DFT results

r2SCAN run on InBiNa2O4 (space group P2/m) finished: field gradient Vzz (Bi) = 7.79 ×10²¹ V/m², field gradient's asymmetry (Bi) = 0.35, quadrupole coupling size (Bi) = 79.5 MHz, highest NQR line (Bi) = 13.1 MHz, field gradient Vzz (In) = 5.19 ×10²¹ V/m², field gradient's asymmetry (In) = 0.16